Calculated properties

pristine InP(110), band of the C-H stretch of CH3 bonded to N (the higher in wavenumber of 2 such; one mode per cell) at the reacting site after the step SiMe3(NMe2) → SiMe3* + NMe2*, 1.5 nm² supercell
functional: rev-vdW-DF2
remark: the product may have lower forms
harmonic wavenumber: 2865 cm-1

gaseous MoS3, name: molybdenum trisulfide
functional: binary-encounter-Bethe (BEB) theory on G0W0 levels//ωB97X-D3(BJ)
remark: not checked against measurements
peak total electron-impact ionization cross section: 17.6 Å²
electron energy at the peak of the ionization cross section: 60 eV

heavily doped Si (Fd-3m) with Se substituting for 0.781% of the host atoms (3.9×10²⁰ cm⁻³), periodic charge-neutral doping, pristine r2SCAN lattice constants, SOC not included
functional: TASK on r2SCAN geometries
remark: not checked against measurements; its carriers are neither clearly free nor bound
shift of the valence band edge on doping (aligned at the host's cores): -0.047 eV
spectral weight kept by the valence band edge: 98 %
share of the valence band edge on Se: 0.8 %

activated complex in the gas-phase protolytic reaction between NbCl4I and HI that yields NbCl3I2 and HCl, on the singlet potential energy surface
functional: ωB97X-D3(BJ)
Nb-Cl distance (breaking bond): 2.54 Å
Nb-Cl Mayer bond order (breaking bond): 0.69
H-I distance (breaking bond): 1.81 Å
H-I Mayer bond order (breaking bond): 0.56
Nb-I distance (forming bond): 2.95 Å
Nb-I Mayer bond order (forming bond): 0.65

Si-Br bond breaking on halogen-etched silicon with H2O as the attacking species (Si(SiH3)3-Br cluster, aq.), in neat water with 4 additional explicit waters, associative route
functional: ωB97M-V/SMD//B3LYP-D4
remark: this method missed its lab check; no saddle was found, so a constrained structure stands in for it
electronic energy of the first transition state relative to the separated reactants (Si-O forms): -20.1 kJ/mol

reaction Ru(dmbd)(CO)3* → Ru(dmbd)(CO)2* + CO* on Ru(0001) precovered with 7.5 CO per nm², 1.59 nm² cell, dmbd: 2,3-dimethylbutadiene
functional: harmonic transition-state theory on RPBE//rev-vdW-DF2
remark: may be too fast, as any rise to the separated fragments isn't counted
log10 of the reaction probability per collision from the gas (300 °C, if the layer doesn't block it): -15.4

the reaction HCOOH* → HCOO* + H* on Mo(110) precovered with 4.5 N(CH3)2 per nm², 1.12 nm² cell
functional: harmonic transition-state theory on RPBE//rev-vdW-DF2
remark: the layer rearranges into a higher form than its reference, and a lower one may exist; an adsorbed state may be short-lived; the barrier may be too high, as the path starts above the reactants' lowest state
log10 of the backward rate constant in s⁻¹ (300 °C, per site at unit coverages): 4.4

amorphous indium gallium oxide with an atomic In:Ga ratio of 1:5, Ga atom (neighbours O at 1.78, 1.83, 1.87 and 1.88 Å; nearest metal Ga at 2.98 Å; 7.32 Å from the defect) at an O vacancy holding one H (charge 0; as H on metal; the missing O was bonded to 3 Ga; nearest metals Ga at 1.9 Å, Ga at 1.9 Å, Ga at 2.5 Å, Ga at 3.3 Å and Ga at 3.5 Å)
functional: HSE06 on r2SCAN geometries
remark: not checked against measurements; a learned potential made the glass; this method's Ga and In couplings were 30 to 70% too small in two measured radicals; the isotropic part lacks core polarization; this form is never the stable one in HSE06
isotropic ⁶⁹Ga hyperfine coupling: 50.4 MHz
principal ⁶⁹Ga hyperfine value (smallest in size): 47.4 MHz
principal ⁶⁹Ga hyperfine value (middle in size): 47.6 MHz
principal ⁶⁹Ga hyperfine value (largest in size): 56.3 MHz